Computed values

| compound | system | theory | remark | enthalpy relative to the separated reactants at 298 K [kJ mol⁻¹] |
|---|---|---|---|---|
| the reactant complex of the gas-phase insertion ScCl3 + SiF2 → Sc(SiClF2)Cl2 | singlet | PBE0-D3(BJ)//ωB97X-D3(BJ) | not checked against measurements | -111.5 |
| reaction intermediate along the gas-phase insertion pathway from MoO2Br2 and SiH2 to MoO2(SiH2Br)Br | singlet, both breaking and forming bonds present | ωB97M-V//ωB97X-D3(BJ) | not checked against measurements | -185.2 |
| reactant complex of the gas-phase oxidative addition Rh(Me-amd)(CO)2 + HCl → RhH(Me-amd)Cl(CO)2 | singlet; Me-amd: N,N'-dimethylacetamidinate | r2SCAN-D4//ωB97X-D3(BJ) | not checked against measurements | -36.7 |
| product complex of the gas-phase ligand exchange Ni(CH2CHCH2)Cp + SiH2Cl2 → NiHCp + SiHCl2CH2CHCH2 | 2S+1 = 1 | PBE0-D3(BJ)//ωB97X-D3(BJ) | not checked against measurements | -41.5 |